Simulation summary

## scandium gallium nitride Sc₃Ga₂N₅ (I4̄m2, No. 119)
MGGAC results
conduction-band effective mass: 0.83 m₀

## Ti₂TaSiC₄ (P3m1, No. 156)
r2SCAN meta-GGA results
density of states N(E) averaged over approximately EF ± 0.2 eV: 0.333 states/eV per atom

## Zr₂SeS (C2/c, No. 15)
optB88-vdW results
density of states N(E) averaged over approximately EF ± 0.4 eV: 0.609 states/eV per atom

## C9H5N (P-1), at 1 GPa
HSE06+D3(BJ) results
remark: doubtful
conduction-band effective mass: 2.20 m₀

## CuGe₄Se₃Te₂ (I4mm, No. 107), at 2 GPa
DFT-LDA results
density of states N(E) averaged over approximately EF ± 0.2 eV: 0.408 states/eV per atom

## Ta₂AuAg intermetallic (Pmma, No. 51)
PET-OMAD-S (machine-learned potential) results
E_form: 0.0 eV atom⁻¹

## palladium platinum silver oxide PdPt₂AgO₆ (Cmmm, No. 65)
PBEsol+DMFT results
highest long-lived on-site d-electron moment in the paramagnetic (PM) phase: 0.006 Bohr magnetons
largest unscreened (instantaneous) d-shell local moment: 0.843 Bohr magnetons
ratio of the quasiparticle effective mass to the band mass: 1.000

## magnesium cadmium mercury selenide MgCdHg₂Se₄ (P3m1, No. 156)
HSE06 hybrid DFT results
lattice constant a: 4.334 Å
c lattice constant: 28.16 Å
density: 6.190 g/cm3
average nearest-neighbor distance: 2.638 Å